Calculated properties

When vapor-phase N2H4 addition to OsO4 producing OsO3(NH2NH)(OH) is calculated with ωB97X-D3(BJ), the Hirshfeld partial charge on the Os atom of the first reactant is 0.97 e, the reacting H-N bond distance in reactant 2 is 1.02 Å and the Mayer bond order of the second reactant's reacting hydrogen–nitrogen bond is 0.99.